First-principles data

compound & symmetry & case & functional & remark & result \\
\hline
N2H4* decomposition to 2 NH2* on the (0001) surface of ruthenium already carrying 1.9 cyclopentadienyl (Cp) groups per square nanometer & - & 1.59 nm² cell & rev-vdW-DF2 & this method missed its lab check on clean surfaces' barriers; any barrier to entering the layer is left out & energy of the transition state relative to the gas-phase reactant -0.96 eV \\
H atom transfer from adsorbed CNH2 to the Si-terminated NbSi2(10-12) surface, leaving CNH* & - & - & harmonic transition-state theory on r2SCAN+rVV10//rev-vdW-DF2 & the same calculation in rev-vdW-DF2 missed its lab check on barriers; the surface itself rearranges & log10 of the forward rate constant in s⁻¹ (200 °C) 3.9; log10 of the forward rate constant in s⁻¹ (300 °C) 5.6; log10 of the forward rate constant in s⁻¹ (400 °C) 6.8; log10 of the backward rate constant in s⁻¹ (300 °C, per site at unit coverages) 0.3 \\
beta-gallium oxide & C2/m & Ga-site Ni, in its lowest form at each charge & HSE & the supercell may bias an open shell's anisotropy; not checked against measurements & slope of the formation energy with tensile biaxial strain in the (001) plane (charge -1, Fermi level at the valence band top) -44 meV/%; slope of the formation energy with tensile strain under uniaxial stress along [100] (charge -1, Fermi level at the valence band top) -11 meV/% \\
titanium & P6_3/mmc & alternating A- and B-type close-packed steps on the (0001) surface, unreconstructed, one layer high, from the vicinal (01-16) surface with terraces 7.5 Å wide, mean of two alternating steps & r2SCAN+rVV10 on rescaled PBEsol geometries & run without spin, though a magnetic state lies lower; such dipoles came out smaller than the few measured ones & step dipole moment per period (positive if it lowers the work function) 0.390 D \\
aqueous half-reaction [MoOF(OH)3]⁻ + H2O + H⁺ + e⁻ ⇌ [MoF(OH)4(H2O)]⁻ & - & - & PBE0-D3(BJ)/SMD//B3LYP-D4 with 12 explicit outer waters & the method's mean absolute error on like measurements is 0.19 V & standard reduction potential vs SHE -0.37 V \\
loss of one H atom from adsorbed NH2NH to the Mo(111) surface, leaving NHNH* and H* & - & - & harmonic transition-state theory on rev-vdW-DF2 & this method missed its lab check on barriers & log10 of the forward rate constant in s⁻¹ (200 °C) 6.5; log10 of the forward rate constant in s⁻¹ (300 °C) 7.7; log10 of the forward rate constant in s⁻¹ (400 °C) 8.5; log10 of the backward rate constant in s⁻¹ (300 °C, per site at unit coverages) 4.5 \\
beta-Si3N4 & P63/m & Au on Si's site, charge -2, spin 1/2, about C1 symmetry, nucleus: Si with 4 N at 1.65 to 1.75 Å, 3.17 Å from the atom with the most spin & PBEsol on HSE06 geometries & - & net spin on the atom (in its Voronoi cell) 0.007 electrons \\
RuO4 precursor or reactant on an unpassivated monoclinic ZrO2(-111) surface & - & coverage 0.75 per nm², intact & r2SCAN+rVV10 & - & net Bader charge on the adsorbate -0.23 e; vacuum level shift on adsorption -0.01 eV \\
a-WO3 with 4.1 OH/nm² (W native oxide model) & - & reaction O-H* + Ru(EtCp)2 → O-Ru(EtCp)* + EtCpH (Ru(EtCp)2 = bis(ethylcyclopentadienyl)ruthenium) at a full inhibitor layer of butylphosphonic acid (bound by BuPO3H2 + OH* → PC4H10O3* + H2O; 1.4 per nm²), less one molecule per cell,, 1.46 nm² cell & HSE06-D3(BJ)//r2SCAN+rVV10 & not checked against measurements; one patch of a glass that a learned potential made & reaction energy (from the separated reactants to the adsorbed products) -0.07 eV \\
amorphous Al2O3 surface at a coverage of 7.2 OH per nm² & - & surface Al atom (bonded to 4 O, and to N of the adsorbate; 1.7 Å below the adsorbate-free surface's top heavy atom) beside intact adsorbed trimethyl(pyrrolidino)silane, coverage 0.90 per nm² & r2SCAN on r2SCAN+rVV10 geometries & one small patch, and a learned potential made the glass; the surface is metastable, as it has a lower form; a bond of the surface opens & Bader charge of Al (ground state) 2.51 e; Bader charge of Al (with the core hole, counting its charge) 2.88 e \\
gas-phase negative ion formation via e⁻ + SF2Cl → SFCl + F⁻ & - & - & PBE0-D3(BJ)//ωB97X-D3(BJ) & not checked against measurements & thermochemical threshold energy at 0 K -0.97 eV \\
Si(OH)(OSiH3)3···CH3CH2SCH3 product complex formed from CH3CH2SH and Si(OCH3)(OSiH3)3 in the gas phase & - & singlet; second reactant: a molecular model of a methoxy group; surface modeled: silica & ωB97X-D3(BJ) & - & C-S distance (bond that the reaction forms) 1.80 Å; C-S Mayer bond order (bond that the reaction forms) 1.02 \\
4H-silicon carbide & - & F-B pair (F_i–B_C), 4H polytype, charge 0, Cs symmetry, local vibrational mode: the highest of 2, shared by the defect's B and F & r²SCAN & may lie within the host's longitudinal optical band & share of the mode's kinetic energy (on the defect's F) 0.39; share of the mode's kinetic energy (on the defect's B) 0.36; share of the mode's kinetic energy (on a Si 1.92 Å from the defect's B) 0.02; angle of the motion from the c axis (for the defect's F) 5 degrees \\
aqueous Si-O scission with the H3PO4/H3O⁺ pair as the etchant (Si(OH)2F-OSiH3 cluster for SiO2) & - & 3 further explicit waters, etchant at 1 mol/L, its parts already together, associative path & ωB97M-V/SMD//B3LYP-D4 & this method missed its lab check; in ωB97M-V/SMD it lies below a neighboring minimum, so is no barrier from that side & Gibbs energy of the second transition state relative to the separated reactants (2 H transfers, 25 °C) 60.2 kJ/mol; Gibbs energy of the third transition state relative to the separated reactants (Si-O breaks, 25 °C) 59.6 kJ/mol \\
TiO2 in the rutile structure with Hf occupying 1 of the Ti sites in 8 formula units & - & (110) film clamped to the lattice of SnO2, space group P1, the ideal rutile cell's axes a ≤ b, single domain at 0 K and fixed strain & GGA-PBEsol & the same calculation in r2SCAN+rVV10 missed its lab check; functionals give different space groups; for one orientation of the dopants; seems to include a switch that may be irreversible; the cell is polar, so this may be a frozen ferroelectric's response; undoped rutile TiO2 comes out much too soft & permittivity between fields of ±1 MV/cm (normal to the film) 87.7; polarization induced by 1 MV/cm (normal to the film, in the stiffer sense) 5.77 μC/cm²; energy density stored at 1 MV/cm (normal to the film, in the stiffer sense) 2.84 J/cm³ \\
gas-phase reaction TiBr4 + HF → TiFBr3 + HBr & - & - & transition-state theory on ωB97M(2)//PBE0-D3(BJ) & not checked against measurements; the barrier from the reactants' complex may be much higher & log10 of the rate per molecule in s⁻¹ under 100 Pa of the co-reactant (200 °C) -1.5; log10 of the rate per molecule in s⁻¹ under 100 Pa of the co-reactant (300 °C) -0.6; log10 of the rate per molecule in s⁻¹ under 100 Pa of the co-reactant (400 °C) 0.1 \\
barium zinc silicide BaZnSi & P6_3/mmc & r2SCAN structure & LAK + Boltzmann transport with a constant relaxation time & the same calculation in r2SCAN missed its lab check on Hall coefficients for a constant mean free path; the mean Hall coefficient's sign depends on the scattering that is assumed; so anisotropic that a polycrystal's value can lie far from the mean & ordinary weak-field Hall coefficient at 295 K (negative if electron-like) (field along a) -13.6 ×10⁻¹⁰ m³/C; ordinary weak-field Hall coefficient at 295 K (negative if electron-like) (field along c) 59.6 ×10⁻¹⁰ m³/C; ordinary weak-field Hall coefficient at 295 K (negative if electron-like) (averaged over directions) 10.8 ×10⁻¹⁰ m³/C \\
the gas-phase silylation MoO2I2 + SiH4 → MoO2(SiH3)I + HI & - & - & r2SCAN-D4//ωB97X-D3(BJ) & not checked against measurements; a species has a lower, rearranged form & reaction enthalpy at 298 K 123.6 kJ/mol \\
zincblende Si0.5Ge0.5 & - & Si-site Cu, an ordered alloy, in its lowest form at each charge & r²SCAN & not checked against measurements & lowest principal value of the elastic dipole (positive if it expands the crystal) (charge -2, Fermi level at the valence band top) -4.7 eV; middle principal value of the elastic dipole (positive if it expands the crystal) (charge -2, Fermi level at the valence band top) 1.4 eV; highest principal value of the elastic dipole (positive if it expands the crystal) (charge -2, Fermi level at the valence band top) 1.4 eV \\
octahedral-to-trigonal-bipyramidal coordination change from singlet [Ca(NH3)(OH)(H2O)4]⁺ to singlet [Ca(NH3)(OH)(H2O)3]⁺ in water & - & balanced by liquid water & PBE0-D3(BJ)/SMD//B3LYP-D4 with no outer waters & not checked against measurements & standard Gibbs energy change at 25 °C 13.3 kJ/mol \\
the reaction Rh(acac)(CO)2* → Rh(CO)2* + acac* on Rh(111) precovered with 10.2 H per nm² & - & 1.57 nm² cell, acac: acetylacetonate & harmonic transition-state theory on rev-vdW-DF2 & this method missed its lab check on clean surfaces' barriers; the barrier may be too high, as the path starts above the reactants' lowest state; may be too fast, as any rise to the separated fragments isn't counted & log10 of the forward rate constant in s⁻¹ (200 °C) -1.0; log10 of the forward rate constant in s⁻¹ (300 °C) 1.5; log10 of the forward rate constant in s⁻¹ (400 °C) 3.2; log10 of the reaction probability per collision from the gas (300 °C, if the layer doesn't block it) 0.0 \\
Ru–ligand bond scission in Ru(CH2C(CH)CH2)* forming Ru* and CH2C(CH)CH2* on RuAl(100) with Al termination & - & - & harmonic transition-state theory on rev-vdW-DF2 & this method missed its lab check on barriers & log10 of the forward rate constant in s⁻¹ (200 °C) 4.1; log10 of the forward rate constant in s⁻¹ (300 °C) 5.6; log10 of the forward rate constant in s⁻¹ (400 °C) 6.6; log10 of the backward rate constant in s⁻¹ (300 °C, per site at unit coverages) 6.3 \\
formation of the NH2⁻ fragment ion from gas-phase BCl(NH2)⁻ by neutral loss of BCl & - & - & ωB97M-V//ωB97X-D3(BJ) & not checked against measurements & dissociation energy at 0 K 4.07 eV \\
Al substituted at the Ni position in non-crystalline Zr61Ni39 & - & mean over sites & RPBE on r2SCAN geometries & not checked against measurements; a learned potential made the glass; some hops differ from the host atom's; only 2 sites gave a value; sites were chosen for an easy hop of the host's atom & binding energy to a neighbouring Ni vacancy (positive if they attract) -0.08 eV \\